{"compound": "K2TiBr4I2", "space_group": "No. 12", "system": "1.5 GPa", "method": "DD-r2SCANH", "computed smallest direct gap [eV]": 2.779, "median energy of the optical transitions [eV]": 7.131}
{"compound": "CsAg2OCl", "space_group": "P4/mmm", "method": "HSE06 hybrid DFT", "computed band gap [eV]": 1.6}
{"compound": "magnesium hexafluorostannate (MgSnF6)", "space_group": "No. 225", "method": "MACE-MPA-0 (machine-learned potential)", "lowest optical phonon at the zone centre (negative if imaginary) [cm⁻¹]": -37.76}
{"compound": "RuNiAl2", "space_group": "No. 123", "method": "DFT (PBEsol)", "elastic Debye temperature [K]": 558.7}